First-principles data

Crystal	Symmetry	Case	Method	Remark	Surface energy σ [J m⁻²]	lab value
Co	P6/mmm, #191	(10-11) surface plane, film 9.8 angstroms in thickness	DFT (LDA)	doubtful: it includes the strain energy of another functional's geometry	2.94	Co (Fm-3m): mean surface energy 1.95 J/m² (solid-vapour, near melting point)
SnGe2SeTe2	Cm, #8	(010) surface plane, film 8.4 angstroms in thickness	DFT-PBEsol	doubtful: the k-mesh, or the interpolation on it, may be too coarse	0.28	-
intermetallic IrCu3	P63/mmc, #194	(10-10) surface plane, film 9.0 angstroms in thickness	DFT (r2SCAN)	-	1.45	-
CrGeO4	I41md, #109	(110) surface plane, film 6.6 angstroms in thickness	hybrid DFT (HSE06)	doubtful: it includes the strain energy of another functional's geometry	1.28	-